DFT-r2SCAN run on Rh5Sr2B4 (space group Fmmm) finished: electron–phonon coupling constant λ = 0.65, proportion of the total e-ph coupling strength λ carried by the three lowest-lying branches = 10 %, superconducting critical temperature Tc = 6.1 K, superconducting Tc from anisotropic theory = 9.1 K, McMillan Tc = 7.1 K, superconducting transition temperature from the Allen–Dynes formula = 7.3 K
DFT-PBEsol run on Pd6FeZr (space group P4/mmm) finished: minority-spin electron-phonon coupling constant λ = 0.13, electron–phonon transport coupling constant λtr for minority-spin carriers = 0.16
PBEsol + SOC run on Sn2AgZr (space group P4/nmm) finished: electron–phonon coupling constant λ = 0.39, proportion of the total e-ph coupling strength λ carried by the three lowest-lying branches = 16 %, superconducting critical temperature Tc = 0.20 K, superconducting Tc from anisotropic theory = 0.25 K, McMillan Tc = 0.23 K, superconducting transition temperature from the Allen–Dynes formula = 0.24 K
DFT-r2SCAN run on C40 tantalum digermanide finished: electron–phonon coupling constant λ = 0.61, proportion of the total e-ph coupling strength λ carried by the three lowest-lying branches = 28 %, superconducting critical temperature Tc = 3.0 K, superconducting Tc from anisotropic theory = 3.0 K, McMillan Tc = 3.2 K, superconducting transition temperature from the Allen–Dynes formula = 3.3 K; vs lab value: superconducting temperature = 1.93 K (C40, bulk specimen)
DFT-r2SCAN run on KCu4Se3 (space group P4/mmm) finished: electron–phonon coupling constant λ = 0.31, proportion of the total e-ph coupling strength λ carried by the three lowest-lying branches = 46 %, superconducting critical temperature Tc = 0.00 K, superconducting Tc from anisotropic theory = 0.00 K, electronic heat capacity coefficient renormalised by electron-phonon coupling = 9.4 mJ/(K² mol of formula units), spin-summed density of states at the Fermi energy = 0.38 per eV per atom
PBEsol + SOC run on Hg7Rb2 (space group P-3m1) finished: electron–phonon coupling constant λ = 0.73, proportion of the total e-ph coupling strength λ carried by the three lowest-lying branches = 29 %, superconducting critical temperature Tc = 1.2 K, superconducting Tc from anisotropic theory = 1.5 K, McMillan Tc = 1.3 K, superconducting transition temperature from the Allen–Dynes formula = 1.4 K
DFT-r2SCAN run on L21-AlTiNi2 finished: electron–phonon coupling constant λ = 0.62, proportion of the total e-ph coupling strength λ carried by the three lowest-lying branches = 64 %, superconducting critical temperature Tc = 2.8 K, superconducting Tc from anisotropic theory = 3.1 K, McMillan Tc = 3.0 K, superconducting transition temperature from the Allen–Dynes formula = 3.1 K
DFT-r2SCAN run on Al2NiSc (space group Cmcm) finished: electron–phonon coupling constant λ = 0.25, proportion of the total e-ph coupling strength λ carried by the three lowest-lying branches = 23 %, superconducting critical temperature Tc = 0.00 K, superconducting Tc from anisotropic theory = 0.00 K, electronic heat capacity coefficient renormalised by electron-phonon coupling = 4.7 mJ/(K² mol of formula units), spin-summed density of states at the Fermi energy = 0.40 per eV per atom
DFT-r2SCAN run on Rh2Ge (space group Pnma) finished: electron–phonon coupling constant λ = 0.48, proportion of the total e-ph coupling strength λ carried by the three lowest-lying branches = 16 %, superconducting critical temperature Tc = 0.96 K, superconducting Tc from anisotropic theory = 1.1 K, McMillan Tc = 1.1 K, superconducting transition temperature from the Allen–Dynes formula = 1.1 K
DFT-r2SCAN run on ordered W0.25Mo0.75 (space group P2/m) finished: electron–phonon coupling constant λ = 0.37, proportion of the total e-ph coupling strength λ carried by the three lowest-lying branches = 26 %, superconducting critical temperature Tc = 0.23 K, superconducting Tc from anisotropic theory = 0.35 K, McMillan Tc = 0.26 K, superconducting transition temperature from the Allen–Dynes formula = 0.27 K
DFT-r2SCAN run on ScGe3 (space group Cmcm) finished: electron–phonon coupling constant λ = 0.47, proportion of the total e-ph coupling strength λ carried by the three lowest-lying branches = 14 %, superconducting critical temperature Tc = 0.96 K, superconducting Tc from anisotropic theory = 1.1 K, McMillan Tc = 1.1 K, superconducting transition temperature from the Allen–Dynes formula = 1.1 K
DFT-r2SCAN run on Ni4HoB (space group P6/mmm) finished: electron–phonon coupling constant λ = 0.23, proportion of the total e-ph coupling strength λ carried by the three lowest-lying branches = 16 %, critical temperature for superconductivity with the 4f electrons treated as nonmagnetic = 0.00 K, anisotropic-gap critical temperature with the 4f electrons treated as non-magnetic = 0.00 K, electronic heat capacity coefficient renormalised by electron-phonon coupling = 6.3 mJ/(K² mol of formula units), spin-summed density of states at the Fermi energy = 0.36 per eV per atom
PBEsol + SOC run on PtGe2 (platinum digermanide) (space group Pnnm) finished: electron–phonon coupling constant λ = 0.38, proportion of the total e-ph coupling strength λ carried by the three lowest-lying branches = 36 %, superconducting critical temperature Tc = 0.15 K, superconducting Tc from anisotropic theory = 0.17 K, McMillan Tc = 0.18 K, superconducting transition temperature from the Allen–Dynes formula = 0.18 K
DFT-r2SCAN run on SnSr (space group Cmcm) finished: electron–phonon coupling constant λ = 0.25, proportion of the total e-ph coupling strength λ carried by the three lowest-lying branches = 34 %, superconducting critical temperature Tc = 0.00 K, superconducting Tc from anisotropic theory = 0.00 K, electronic heat capacity coefficient renormalised by electron-phonon coupling = 2.0 mJ/(K² mol of formula units), spin-summed density of states at the Fermi energy = 0.34 per eV per atom
DFT-r2SCAN run on ScNiC2 (space group P4/nmm) finished: electron–phonon coupling constant λ = 0.49, proportion of the total e-ph coupling strength λ carried by the three lowest-lying branches = 29 %, superconducting critical temperature Tc = 1.9 K, superconducting Tc from anisotropic theory = 3.8 K, McMillan Tc = 2.3 K, superconducting transition temperature from the Allen–Dynes formula = 2.3 K
DFT-r2SCAN run on TiGeSi (space group Cmcm) finished: electron–phonon coupling constant λ = 0.18, proportion of the total e-ph coupling strength λ carried by the three lowest-lying branches = 18 %, superconducting critical temperature Tc = 0.00 K, superconducting Tc from anisotropic theory = 0.00 K, electronic heat capacity coefficient renormalised by electron-phonon coupling = 2.0 mJ/(K² mol of formula units), spin-summed density of states at the Fermi energy = 0.24 per eV per atom